crystal	symmetry	case	theory	remark	result
HfSiO4	I41/amd	F on O's site next to N on O's site, charge +1, spin 1/2, about Cs symmetry, nucleus: O with 1 Si at 1.63 Å and 2 Hf at 2.11 to 2.29 Å, 2.76 Å from the atom with the most spin, mean of 2 alike	PBEsol on HSE06 geometries	-	isotropic hyperfine interaction with the oxygen-17 nucleus -8.98 MHz; anisotropic ¹⁷O hyperfine coupling constant b (A∥ = a + 2b) -5.85 MHz; Voronoi atomic spin population ρ 0.036 electrons
IrO(acac)* dissociation to Ir(acac)* + O* on the (100) surface of iridium	-	acac: acetylacetonate	rev-vdW-DF2	this method missed its lab check	transition-state energy relative to the adsorbed reactant 0.74 eV
amorphous gallium zinc oxide with an atomic Ga:Zn ratio of 1:5	-	O atom (bonded to 1 Ga and 3 Zn; 2.80 Å from the defect) at an O vacancy (charge 0; the missing O was bonded to 1 Ga and 2 Zn; nearest metals Zn at 1.6 Å, Zn at 1.6 Å, Ga at 2.4 Å, Zn at 2.7 Å and Zn at 2.8 Å)	LAK on r2SCAN geometries	such values missed their lab check; a learned potential made the glass	¹⁷O C_Q -2.72 MHz
a-Ga<sub>2</sub>O<sub>3</sub>	-	reaction Ga-O + HF → Ga-F + H-O of one molecule with one Ga-O bond, post-reaction structure for one scissile bond (1.79 Å, chosen for a low TS), attacked Ga center bound to 4 O, leaving-group O to 2 Ga at 103° to the scissile bond	r2SCAN+rVV10	a learned potential made the glass; other bonds change too; the molecule falls apart with next to no barrier; the attacked bond doesn't fully break	distance of the departing oxygen atom from the attacked gallium atom 1.92 Å; distance from the molecule-derived F to the attacked Ga site 2.00 Å; d(F_molecule–H_transferred) 2.31 Å; O···H distance (leaving atom to transferred atom) 0.97 Å
reaction Rh(EtCp)(cod)* → Rh(cyclo[CCH2CH2CHCHCH2CH2CH])(EtCp)* + H* on Rh(211) precovered with 1.1 (EtCp) per nm²	-	1.78 nm² cell, cod: 1,5-cyclooctadiene	rev-vdW-DF2	this method missed its lab check on clean surfaces' barriers; DFT didn't follow the whole path	TS energy vs. gas-phase reactant -2.27 eV
amorphous multicomponent oxide with In, Ga and Zn cations in a mole ratio of 2:1:1	-	O atom (bonded to 3 In and 1 Ga; 3.79 Å from the defect) at interstitial H (charge +1; as a hydroxyl; nearest metals In at 2.5 Å, In at 2.5 Å, Ga at 2.5 Å, Ga at 2.5 Å and In at 2.9 Å)	LAK on r2SCAN geometries	such values missed their lab check; a learned potential made the glass	¹⁷O C_Q 2.62 MHz
α-cristobalite SiO2(101) with 4.9 single silanols per nm²	-	band of the O-H stretch of OH bonded to La and Si (one mode per cell) at the reacting site before the step La-O-H* + HfCl4 → La-O-HfCl3* + HCl (earlier: LaCp3 binds at O-H and loses Cp as CpH, then H2O replaces the grafted group's Cp with OH, releasing CpH (twice)), 1.6 nm² cell	DFT (PBEsol)	not checked against measurements; other bonds also changed, which the equation doesn't show	infrared intensity per cell for polarization perpendicular to the surface 4.5 km/mol
a Ga vacancy with added 3 H near the interface of SiO2 on the polar faces of GaN	-	3.3 Å into the GaN from interface 1, the Ga face, (0001), of GaN against SiO2	HSE06 hybrid DFT	one site in one model; not checked against measurements	passivation reaction energy E<sub>r</sub> (products minus reactants) using H<sub>2</sub> molecules as the reference, with the Fermi level halfway between the GaN band edges -6.76 eV